Calculated properties

At the HSE06-D3(BJ)//r2SCAN+rVV10 level, the reaction Ga(CH3)3(g) → Ga(CH3)2* + CH3* (dissociative adsorption; Ga(CH3)2 goes to the Ge atom and CH3 to the Sn atom) at neighbouring atoms of two dimers in one row (bare Ge and bare Sn) on Ge(001)-(2×1) with all other surface sites capped by H (slab model with a 2.56 nm² lateral cell) (remark: not checked against measurements) shows an E_ads before reaction (negative = bound) of -0.82 eV and an energy of the product relative to the separated reactants of -2.08 eV. At the r2SCAN ΔSCF on r2SCAN+rVV10 geometries level, a C atom (bonded to H and 2 C, and to Ru of the surface; one of 4 alike) of intact adsorbed benzotriazole on bare Ru(0001) slab (0.99 nm⁻² coverage) (remark: not checked against measurements) shows a core-level C 1s binding-energy shift (relative to C bonded to H and 2 C in gaseous benzotriazole, a mean over 4 such atoms, after adding the adsorbate-free surface's work function) of -1.29 eV, an initial-state part of the C 1s shift (relative to C bonded to H and 2 C in gaseous benzotriazole, a mean over 4 such atoms, after adding the adsorbate-free surface's work function) of 1.39 eV and a final-state (screening) part of the C 1s shift (relative to C bonded to H and 2 C in gaseous benzotriazole, a mean over 4 such atoms, after adding the adsorbate-free surface's work function) of -2.68 eV. At the RPBE//r2SCAN+rVV10 level, the reaction O-H* + O-Si(OH)3* → (O)2Si(OH)2* + H2O (condensation; following O-H* + SiCl4 → O-SiCl3* + HCl and then O-SiCl3* + H2O → O-SiCl2(OH)* + HCl and then O-SiCl2(OH)* + H2O → O-SiCl(OH)2* + HCl and then O-SiCl(OH)2* + H2O → O-Si(OH)3* + HCl; the grafted Si is bonded to one O of the surface) on hydroxylated α-Al2O3(0001), with 15.3 bridging OH per nm² (1.37 nm² cell) (remark: not checked against measurements) shows an activation energy of 1.29 eV, a reverse barrier from the adsorbed products of 0.87 eV and an overall activation energy (maximum energy increase from any state to any later state, including desorption) of 1.29 eV. At the transition-state theory on r2SCAN+rVV10 level, the etch step (*Ge)(*Si)(*SiF)GeF + HF(g) → (*Ge)(*SiF)GeF2 + *SiH (HF breaking the Ge-Si back bond) on F/Si0.5Ge0.5(100)-(2×1) at a coverage of one F on each dimer atom (reacting Ge (pre-reaction bonds Ge–F 1.75, Ge–Si 2.40/2.47, Ge–Ge 2.44 Å), 2.40 Å bond broken, 1.22 nm² slab cell) (remark: this method missed its lab check on barriers; one random arrangement of the alloy) shows a log10 of the rate of passage through the TS in s⁻¹ per free site from the gas-phase reactant at 1 Torr and 25 °C of -16.8, a log10 of the rate of passage through the TS in s⁻¹ per free site from the gas-phase reactant at 1 Torr and 250 °C of -8.4, a log10 of the rate of passage through the TS in s⁻¹ per free site from the gas-phase reactant at 1 Torr and 600 °C of -3.8, a base-10 logarithm of the first-order rate constant in s⁻¹ for reaction of the adsorbed reactant at 25 °C of -16.3, a base-10 logarithm of the first-order rate constant in s⁻¹ for reaction of the adsorbed reactant at 250 °C of -3.9 and a base-10 logarithm of the first-order rate constant in s⁻¹ for reaction of the adsorbed reactant at 600 °C of 2.7. According to PBEsol on HSE06 geometries, the complex formed by a S atom occupying an O lattice site and Cu in an interstitial position in low quartz (silica) (charge 0, spin 1/2, about C1 symmetry, nucleus: Cu with 2 O at 2.15 to 2.22 Å, 1 S at 2.22 Å and 1 Si at 2.26 Å, part of the defect and with the most spin) (remark: transition-metal guests' couplings missed their lab check; this charge is never the stable one; the orbital term is left out, and may be large) has a ⁶³Cu anisotropic hyperfine constant b (A∥ = a + 2b) of 62.4 MHz. At the ωB97X-D3(BJ) level, the product complex of the gas-phase ligand exchange W((CH3)3CN)2(N(CH3)2)2 + AlH3 → WH((CH3)3CN)2(N(CH3)2) + AlH2(N(CH3)2) (singlet) shows a r_W–N (bond cleaved in the reaction) of 2.25 Å, a Mayer bond index of the W-N bond that the reaction cleaves of 0.51, a r_Al–H (bond cleaved in the reaction) of 4.07 Å, a Mayer bond index of the Al-H bond that the reaction cleaves of 0.00, a r(W–H) for the bond made in the reaction of 1.73 Å and a Mayer bond order of the W–H bond formed in the reaction of 0.94. According to PBEsol, Co_Ti at the (113) twin boundary in C54 TiSi2 (1 solute atom per 0.72 nm², axes chosen with a < b < c) (remark: not checked against measurements) has a minimum segregation energy over all sites, relative to a substitutional site in bulk TiSi2 (negative if bound) of -1.72 eV. At the rev-vdW-DF2 level, subsurface interstitial O under the Mo/Si-terminated tetragonal MoSi2(110) surface (the most weakly bound atom of an adsorbed layer of 9.3 O atoms/nm² (5 per cell), with the others left on the surface, most stable site up to 2.15 Å deep) (remark: metastable, as a structure with a displaced host atom lies lower) shows an O height above the topmost atoms of the clean surface of -0.42 Å, a nearest-neighbor O–Si distance of 1.66 Å, a nearest-neighbor O–O distance between this atom and the rest of the layer of 2.49 Å and an atoms-in-molecules (AIM) charge of oxygen of -1.42 e. According to HSE06 on r2SCAN geometries, an H atom (neighbours In at 1.76 Å (which has 4 O), In at 2.44 Å (5 O); nearest O at 2.39 and 2.53 Å) at an O vacancy with one H 4.2 Å away (charge +1; as H on metal; the missing O was bonded to 3 In and 1 Zn; the metals nearest to the vacant site are In at 2.0 Å, In at 2.3 Å, In at 2.5 Å, Zn at 2.6 Å and Zn at 2.6 Å) in a-In-Zn-O (cation ratio In:Zn = 1:1) (remark: such values missed their lab check, which had only other elements; a learned potential made the glass) has a C_Q(²H) of 0.059 MHz and an electric field gradient asymmetry parameter of 0.07. According to r2SCAN molecular dynamics, one impact of a neutral 50 eV Ar atom on β-Si3N4(0001) with 6.0 F and 6.0 NH per nm² (incident along the normal, aimed at a point 0.1 Å from the highest Si atom, on a line that passes 0.93 Å from F 1.1 Å above the top and 0.10 Å from Si 0.1 Å below the top, slab at 0 K, depths below the host's highest atom, negative above it) (remark: one trajectory, not a mean) has a projectile dNN (t = 0.8 fs) of 3.22 Å, a projectile dNN (t = 5 fs) of 2.61 Å, a projectile dNN (t = 9.2 fs) of 2.02 Å, a projectile dNN (t = 13.6 fs) of 1.57 Å, a projectile dNN (t = 18.7 fs) of 1.64 Å and a projectile dNN (t = 25 fs) of 1.53 Å. At the transition-state theory on rev-vdW-DF2//r2SCAN+rVV10 level, the reaction O-H* + AlMe2(OiPr) → O-AlMe(OiPr)* + CH4 (first ligand exchange) on hydroxylated monoclinic-phase HfO2(-111) slab with 2.3 on-top OH, 2.3 bridging OH and 2.3 H2O per nm² (slab model with a 1.31 nm² lateral cell) (remark: r2SCAN+rVV10 missed its lab check on barriers; other bonds change too) shows a log₁₀ of the first-order rate constant for reaction from the adsorbed state, in s⁻¹, at 100 °C of 5.5, a log₁₀ of the first-order rate constant for reaction from the adsorbed state, in s⁻¹, at 200 °C of 7.0, a log₁₀ of the first-order rate constant for reaction from the adsorbed state, in s⁻¹, at 300 °C of 8.0 and a log₁₀ of the first-order rate constant for reaction from the adsorbed state, in s⁻¹, at 400 °C of 8.6. According to PBEsol on r2SCAN geometries, La on Ti's site (0.6 Å outside the electrode's outer plane; nearest its centre are La at 0.0 Å, O at 2.2 Å and N at 2.3 Å) in a stack of TiN(001)/m-ZrO2(010)/TiN(001) stack with 5.5 extra O atoms per nm² (remark: atoms' shifts narrowly missed their lab check; one small model of the interface) has an initial-state O 1s binding energy shift due to the defect, for a single atom 3.0 Å from the defect centre of -0.11 eV, an initial-state Ti 2p binding energy shift due to the defect, for a single atom 3.1 Å from the defect centre of -0.08 eV, a defect-induced initial-state Ti 2p binding-energy shift for one atom 3.2 Å from the defect center (lower-valued of 2 site types at that distance) of -0.41 eV, a defect-induced initial-state Ti 2p binding-energy shift for one atom 3.2 Å from the defect center (higher-valued of 2 site types at that distance) of -0.07 eV, an initial-state O 1s binding energy shift due to the defect, for a single atom 3.3 Å from the defect centre of -0.06 eV and an initial-state Zr 3d binding energy shift due to the defect, for a single atom 3.3 Å from the defect centre of -0.15 eV. At the r2SCAN+rVV10 level, sphalerite-structure Al0.67Sc0.33N:(Mg,Ti) with 4.17 at.% Mg and 4.17 at.% Ti relative to all cations (stress-free, Al28Sc16Ti2Mg2N48 SQS supercell, one configuration) shows an effective coordination number (ECN) of Al of 4.0, an average bond length lav of Al of 1.912 Å, an effective coordination number (ECN) of Sc of 4.0, an average bond length lav of Sc of 2.073 Å, an effective coordination number (ECN) of Mg of 4.0 and an average bond length lav of Mg of 2.068 Å. At the LDA + Kubo-Greenwood on PBEsol geometries level, random substitution of iridium by gallium in iridium (#225) (c = 2.9/100 per lattice site, no phonons, direction-averaged) shows a residual resistivity ρ0 of 11.4 uOhm cm and a residual electrical resistivity normalized by defect concentration of 4.0 μΩ cm per % of sites. At the PBEsol on HSE06 geometries level, the complex formed by a vanadium atom occupying a Si lattice site and a vacant C site in 4H-silicon carbide (#186) (4H polytype, charge -2, spin 1/2, on the hexagonal site of C and the quasi-cubic site of Si, about Cs symmetry, nucleus: C with 3 Si at 1.84 to 1.86 Å and 1 V at 2.26 Å, 2.26 Å from the atom with the most spin) shows a ¹³C Fermi contact term a of -16.3 MHz, a dipolar ¹³C hyperfine coupling constant T (A∥ = a_iso + 2T) of 1.04 MHz and a spin-up minus spin-down electron count in the atom's Voronoi cell of 0.006 electrons. According to optB86b-vdW on r2SCAN geometries, a Cd atom occupying an Al lattice site in scandium trialuminide (#221) (chemical potentials bounded by the elemental phases or spontaneous vacancy formation, competing compounds not considered) (remark: not checked against measurements) has a solution energy of Cd under Al-rich conditions, relative to bulk Cd of 0.40 eV and a solution energy of Cd under Sc-rich conditions, relative to bulk Cd of -0.24 eV.